DFT results

## (101) surface of α-cristobalite SiO₂ with 4.9 Q³ silanols/nm², band of the C-H stretch of CH3 bonded to N (mixed with the antisymmetric C-H stretch of CH3 bonded to N; the higher in wavenumber of 2 such; one mode per cell) at the reacting site after the step La-O-H* + Hf(NMe2)4 → La-O-Hf(NMe2)3* + HNMe2 (earlier: LaCp3 binds at O-H and loses Cp as CpH, then H2O replaces the grafted group's Cp with OH, releasing CpH (twice)), 1.6 nm² cell
r²SCAN+rVV10 results
remark: other bonds also changed, which the equation doesn't show; the product may have lower forms
avg. bond length (stretching bonds): 1.101 angstrom
bond-parallel Cartesian force constant k_∥ between the two bonded atoms: 27.5 eV/Å²